Computed values

r²SCAN gives SnGe₄Se₅ [C2/m] (+1% uniaxial strain parallel to [100]) a total energy per atom referenced to zero strain of 0.482 meV per atom and an axial stress under uniaxial loading (tensile positive) of 0.757 GPa.
r2SCAN-L predicts that Si₂GeSn [P2/m] (under biaxial strain of +1.5% in the (010) plane) has a total energy per atom referenced to zero strain of 4.719 meV per atom and a direction-averaged in-plane stress σ_ip (positive for tension) of 2.012 GPa.
SevenNet-l3i5 (machine-learned potential) predicts that Fe₆Ga₂N [P4/mmm] (under biaxial strain of +0.8% in the (001) plane) has a total energy per atom referenced to zero strain of 0.827 meV per atom and a direction-averaged in-plane stress σ_ip (positive for tension) of 1.462 GPa.
PET-MAD-S 1.6 (machine-learned potential) gives HfSnS₂Te₂ [Imma] (under biaxial strain of -2.4% in the (001) plane) a total energy per atom referenced to zero strain of 7.076 meV per atom and a direction-averaged in-plane stress σ_ip (positive for tension) of -1.803 GPa.